cadmium telluride (CdTe), substitutional antimony on the cadmium site (SbCd), N↑ − N↓ equivalent to 0 μB at q = +1 and 1 μB at q = 0 / DD-r2SCAN (remark: from an extrapolated curve; such values missed their lab check) / relaxation energy (charge 0, from the geometry of charge +1) 0.78 eV
Ni_3 on clean RuO2(110), energetically best arrangement flat on the substrate / PBEsol (remark: the slab's magnetism may be an artefact) / shortest Ni-Ni distance within the cluster 2.25 Å / shortest distance to a surface O atom 1.84 Å / net Bader charge on the cluster 1.33 e / net Hirshfeld spin moment on the cluster 2.5 μB / adhesion energy against the free cluster frozen in this shape (positive if bound) 7.29 eV
SiO2 on (11-20) 4H-SiC, Si atom (bonded to 2 O at 1.76 to 1.79 Å, 1 C at 1.81 Å and 1 Si at 2.31 Å; 2.6 Å from the defect's centre; 0.8 Å into the amorphous SiO2 from the interface) at Si on C's site (charge +2; 0.3 Å into the 4H-SiC from the interface) in a stack / PBEsol ΔSCF on HSE06 geometries (remark: atoms' shifts narrowly missed their lab check; one small model of the interface; includes a wider rearrangement of the stack; atoms move off their sites; the frozen core made Si's shifts 12% too large in test molecules; includes this model's interface dipole; not converged with the cell's size) / core-level Si 2p binding-energy shift (relative to the mean line inside the 4H-SiC without the defect) 1.96 eV / initial-state part of the Si 2p shift (relative to the mean line inside the 4H-SiC without the defect) 1.64 eV
SiCl3CH3 on Si/Ti-terminated Ti5Si3(0001) / r2SCAN+rVV10//rev-vdW-DF2 (remark: the same calculation in rev-vdW-DF2 missed its lab check; run without spin, with rev-vdW-DF2's change with spin added; the program warned about an electronic state) / adsorption energy (negative if bound) -1.11 eV / formation energy (against CH4(g), SiH4(g), HCl(g) and H2(g)) -3.60 eV
bare tetragonal SrTiO3(001), TiO2-ended, ordered monolayer of the amine C6H7N (R-NH2 → RNH2*, R = phenyl), areal density 4.95 nm⁻², 3-molecule supercell / optB88-vdW on rev-vdW-DF2 geometries (remark: this kind of calculation missed its lab check; such changes were mostly too negative; not every molecule is bonded to the surface) / change in work function on coating (the step in the vacuum level, with no band bending) -1.49 eV
cyclo[CH(SiI2)CHCHCHCH](ads) → Cp(ads) + SiI2(ads) on NiSi(010) with Ni/Si termination (b < a < c setting) / harmonic transition-state theory on r2SCAN+rVV10//rev-vdW-DF2 (remark: the same calculation in rev-vdW-DF2 missed its lab check on barriers; a bond is so stretched that an adsorbate may be little more than its pieces; the barrier may be far too high, as the path may not begin at the reactant's lowest pose) / log10 of the forward rate constant in s⁻¹ (200 °C) 1.6 / log10 of the forward rate constant in s⁻¹ (300 °C) 3.6 / log10 of the forward rate constant in s⁻¹ (400 °C) 5.1
gas-phase ligand exchange Zr(N(CH3)2)4 + AlH3 → ZrH(N(CH3)2)3 + AlH2(N(CH3)2) / ωB97M-V//ωB97X-D3(BJ) (remark: not checked against measurements) / reaction enthalpy at 298 K -7.8 kJ/mol / Gibbs energy of reaction at 100 °C and 1 bar -11.3 kJ/mol / Gibbs energy of reaction at 200 °C and 1 bar -13.8 kJ/mol / Gibbs energy of reaction at 300 °C and 1 bar -16.6 kJ/mol / Gibbs energy of reaction at 400 °C and 1 bar -19.6 kJ/mol
amorphous InGaZnO4 (cooled at 3 K/ps), O atom (bonded to 3 In and 1 Ga; 2.95 Å from the defect) at an O vacancy with one H 3.4 Å away (charge -1; as H on metal; the missing O was bonded to 2 Ga and 2 Zn; the metals nearest to the vacant site are Zn at 1.3 Å, Zn at 1.6 Å, Ga at 2.3 Å, In at 2.8 Å and Ga at 3.2 Å) / r²SCAN (remark: not checked against measurements; a learned potential made the glass; it may ionize in a larger cell; metals trap two of the electrons, and in HSE06 such forms are almost never as stable as charge +1; without the cell's charged background, about 0.2 eV higher per unit of positive charge; with the core hole its sign may differ) / initial-state O 1s binding-energy shift (relative to its element's mean in the defect-free film) 0.46 eV / initial-state O 1s binding-energy shift (relative to the same atom without the defect) 0.03 eV
AbbA CbA stacking of HfSSe (S-Hf-Se, bottom to top) on GaSe, atomic planes listed from the bottom, A/B/C for anions, layers strained to share one in-plane unit cell / HSE06-D3(BJ) on r2SCAN+rVV10 geometries (remark: not checked against measurements) / electrostatic potential step (vacuum above minus below) -41.0 mV
Ti2AlC in P63/mmc, F migration by the interstitial mechanism, in the fastest direction, within the (001) plane, under 1 bar of F2, as if the solution stayed dilute and no compound formed / PBEsol + harmonic transition-state theory on rescaled r2SCAN geometries and vibrations (remark: not checked against measurements; one saddle of the network is mostly a move of host atoms, with an assumed prefactor; beyond the dilute limit, so only a formal value) / log10 of the permeability in atoms/(m s) (100 °C) 44.6 / log10 of the permeability in atoms/(m s) (400 °C) 32.9 / log10 of the permeability in atoms/(m s) (800 °C) 27.5
clean TaC(100), etch step NF3(g) → F (on 1 Ta) + NF2 (on 1 Ta) (NF3 breaking its N-F bond), lateral cell area of 1.29 nm² / r2SCAN+rVV10 / zero-point correction to the adsorption energy before reaction 0.02 eV / zero-point correction to the reaction energy (from the separated reactants to the product) 0.00 eV
alpha-alumina, substitutional vanadium on the aluminum site, N↑ − N↓ equivalent to 0 μB at q = +2 and 1 μB at q = +1 / HISS (remark: such values missed their lab check) / relaxation energy (charge +2, from the geometry of charge +1) 1.32 eV / Huang Rhys factor (charge +2, from the geometry of charge +1) 17 / effective phonon energy (charge +2, along the +2/+1 configuration coordinate) 71 meV / relaxation energy (charge +1, from the geometry of charge +2) 1.45 eV / Huang Rhys factor (charge +1, from the geometry of charge +2) 19 / effective phonon energy (charge +1, along the +2/+1 configuration coordinate) 71 meV
hydroxylated monoclinic HfO2(-111) slab carrying 2.3 bridging and 2.3 terminal OH groups per square nanometer, band of the antisymmetric C-F stretch of CF bonded to C and two F (the lower in wavenumber of 2 such; one mode per cell) at the reacting site after the step OH* + CF3COOH → O2CCF3* + H2O, lateral cell size 1.3 nm² / rev-vdW-DF2 (remark: not checked against measurements; the product may have lower forms) / infrared intensity (per cell, field normal to the surface) 3.8 km/mol
indium phosphide (InP) in F-43m, (1 1 1)-oriented surface, 20.5 Å thick slab, stepped cut, 8.35 × 8.35 Å surface cell, γ = 60°, In atom 1.73 Å below the topmost atom on one of the two faces / r²SCAN (remark: may depend on the slab's thickness) / Bader charge 0.99 e / shortest In-P distance 2.594 Å
β-Si3N4(0001) covered with NH2 (6.0 nm⁻²) and NH (6.0 nm⁻²), band of the symmetric N-H stretch of weakly hydrogen-bonded NH2 bonded to Si (2 modes per cell) at the reacting site after the step N-H* + SiPh(OMe)3 → N-SiPh(OMe)2* + MeOH, lateral cell size 1.5 nm² / rev-vdW-DF2 (remark: not checked against measurements; the product may have lower forms) / infrared intensity (per cell, field normal to the surface) 14 km/mol
clean Si(001)-2×1, band of the scissor of GeH2 bonded to Ge (mixed with the scissor of GeH2 bonded to Ge and Si; one mode per cell) at the reacting site after the step Ge2H6(g) → Ge2H5* + H* (at neighbouring atoms of two dimers in one row (bare Si and bare Si)), 2.4 nm² cell / PBEsol (remark: not checked against measurements; the product may have lower forms) / infrared intensity (per cell, field normal to the surface) 2.5 km/mol
h-boron nitride in P63/mmc, nitrogen-magnesium pair (NB–MgB), at the measured lattice, charge +1, atom: N with 2 B at 1.37 to 1.39 Å and 1 Mg at 1.88 Å, 1.6 Å from the defect / r²SCAN / Bader charge of N (ground state) -2.20 e / change in the Bader charge of N (from the perfect crystal) 0.02 e
tetragonal (P42/nmc) Hf0.75Zr0.25O2 with Ge on 6.25% of the cation sites, stress-free, one quasi-random Hf23Zr7Ge2O64 cell / r2SCAN+rVV10 (remark: the tetragonal cell is distorted, and is tetragonal only on average; the cell is held, and may deform if free) / mean Born effective charge of Ge 3.95 e / mean Born effective charge of Hf 5.25 e / mean Born effective charge of Zr 5.35 e / mean Born effective charge of O -2.60 e
gas-phase reaction [LiMe]2 → 2 LiMe / ωB97M-V//PBE0-D3(BJ) / Gibbs energy of reaction at 700 K and 1 bar 98 kJ/mol
gallium arsenide (GaAs), vacancy-silicon pair (VAs–SiGa), charge +1, spin 1/2, about Cs symmetry, nucleus: As with 4 Ga at 2.45 to 2.46 Å, 6.18 Å from the atom with the most spin, mean of 2 alike / HSE06 (remark: this charge is never the stable one; the isotropic part lacks core polarization; in a test radical the isotropic part was over 25% off the all-electron value) / isotropic ⁷⁵As hyperfine coupling a 27.2 MHz / axial ⁷⁵As hyperfine coupling b (A∥ = a + 2b) 5.62 MHz
rutile TiO2 in P42/mnm, Cu on Ti's site, net spin 1 μB at charge -2 and 0 μB at charge -3 / HISS (remark: depends on the cell's size) / mass-weighted displacement ΔQ between the charge states (-2/-3) 1.87 amu^½ Å / largest displacement of an atom between the charge states (-2/-3) 0.19 Å
CH4* → CH3* + H* elementary reaction on Si-terminated Mo3Si ((110) facet) with a CH3 precoverage of 7.4 per nm², simulation cell of 1.35 nm² in the surface plane / rev-vdW-DF2 (remark: not checked against measurements; the layer rearranges into a lower form than its reference; the layer has a lower arrangement that the search missed) / reaction energy (each species adsorbed separately) 0.78 eV
Ga dangling bond back-bonded to three N atoms near the Al2O3/Al0.25Ga0.75N(0001) interface, 0.9 Å into the Al0.25Ga0.75N from interface 1, the Ga face, (0001), of Al0.25Ga0.75N against Al2O3, total charge 0, reaction: among the atoms of Ga-F + H2O, a step that breaks Ga-F, O-Al, Al-F and O-H and forms O-H, Al-O and Al-F / r²SCAN (remark: one path at one site in one model; a more direct path may be much lower; the reactants have a lower arrangement; not checked against measurements) / forward barrier 0.86 eV
Si_2O≡Si dangling bond near the Si(001)/SiO2 interface, 1.2 Å into the Si from interface 1, total charge 0, reaction: Si-F + H2O → Si-OH + HF / r²SCAN (remark: one path at one site in one model; not checked against measurements) / forward barrier 1.55 eV / reverse barrier 1.10 eV / reaction energy (final less initial state) 0.44 eV